Simulation summary

transition-state theory on optB88-vdW//r2SCAN+rVV10 (no better than guessing on published processes) gives the initial uptake of tetrakis(dimethylamido)molybdenum after the inhibitor (dimethylamino)trimethylsilane (100 Pa; a layer with a one-molecule gap in each cell wherever it stays) on clean W(110) vs. a-Si<sub>3</sub>N<sub>4</sub> bearing 4.3 NH<sub>2</sub>/nm² and 4.3 NH/nm² (precursor at 10 Pa) (remark: r2SCAN+rVV10 missed its lab check on sticking probabilities; first steps on ideal surfaces, not a film's selectivity; one patch of a glass that a learned potential made; the limits are for a further step that takes 1 s or no time; the reference surface relaxed to a lower form; the slab has a lower form; this approach missed its lab check on selectivity; uptake on W(110) may be too high) a lower limit of log10 of the uptake rate on W(110) over that on Si3N4 (350 °C) of 1.0 and a upper limit of log10 of the uptake rate on W(110) over that on Si3N4 (350 °C) of 4.6.